Calculated properties

1. silylated a-SiO2 (OSiMe3: 2.1 nm⁻², OH: 2.1 nm⁻²), etch step (*O)3Si(OH) + HF(g) + H2O(g) → (*O)2SiF(OH) + *OH + H2O(g) (HF breaking the Si-O back bond, with H2O as the proton's relay), surface Si with pre-reaction bonds to O of 1.60, 1.61, 1.62 and 1.65 Å, of which the 1.61 Å one breaks, lateral cell area 1.45 nm²: transition-state theory on HSE06-D3(BJ)//r²SCAN+rVV10 with a CCSD(T) cluster correction (remark: r2SCAN+rVV10 missed its lab check on barriers; a higher saddle may lie on the way; a lower path may exist; one patch of a glass that a learned potential made; one site of one small amorphous model; the products lie above the transition state) log10 of the forward rate constant (s⁻¹) at 25 °C, starting from the adsorbed reactant -13.1, log10 of the forward rate constant (s⁻¹) at 250 °C, starting from the adsorbed reactant -1.8, log10 of the forward rate constant (s⁻¹) at 600 °C, starting from the adsorbed reactant 4.3